[DFT-r2SCAN] cubic Sn4Pt4Ca3 (I-43m, no. 217): bare plasma frequency ω_pl = 3.23 eV, Fermi-surface rms average of v_F = 4.43 ×10⁵ m/s, ρ_0λ product = 22.5 ×10⁻¹⁶ Ω m²
[DFT-r2SCAN] tetragonal Ga2IrHf2 (P4/mnc, no. 128): bare plasma frequency ω_pl = 1.39 eV, Fermi-surface rms average of v_F = 3.23 ×10⁵ m/s, ρ_0λ product = 95.0 ×10⁻¹⁶ Ω m², plasma frequency along the direction where it is lowest = 1.24 eV, maximum plasma energy ħω_p = 1.65 eV, resistivity–mean free path product along the best axis = 73.4 ×10⁻¹⁶ Ω m²